Computed values

Compound; Space group; Case; Functional; Remark; Result
Nb2AlScO8; C222; -; DFT-r2SCAN; doubtful; electron effective mass m* 0.53 m₀
B2NAs; P-6m2; constrained to the B2NP lattice; LDA+SOC; -; average DOS within approximately ±0.2 eV of the Fermi level 0.003 states/eV per atom
NbSiC2; P3m1; +2.4% biaxial strain in the (11-20) plane; DFT-PBE; -; "lattice parameter along the a axis 3.266 Å; lattice parameter c 11.28 Å; ρ 4.710 g/cm³; ⟨dNN⟩ 1.992 Å; minimum first-shell distance around Nb 2.047 Å; largest Nb–ligand distance in the first coordination shell 2.236 Å"
ordered CuIn0.5Ga0.5O2; P2/m; uniaxial strain ∥ [100]: -1%; PET-MAD-S 1.6 (machine-learned potential); -; "strain-induced change in total energy 0.656 meV per atom; σ_uniaxial (tensile > 0) -1.723 GPa"
Al4NiCo3; R3; uniaxial strain ∥ [11-20]: -0.5%; DFT-PBE; -; average lateral strain 0.164 %
NiMnFe; I4mm; -; PET-OMat-S (machine-learned potential); not the ground state; lowest ω_opt(Γ) (< 0 if imaginary) 159.3 cm-1
InGa2AsSb2; I-4m2; +1% uniaxial strain along [100], other dimensions held; DFT-r2SCAN; -; "⟨dNN⟩ 2.624 Å; minimum first-shell distance around In 2.790 Å; largest In–ligand distance in the first coordination shell 2.793 Å"
ordered W0.5Mo0.5Te2; -; freestanding sheet; DFT-PBEsol; -; calculated bandgap energy 1.2 eV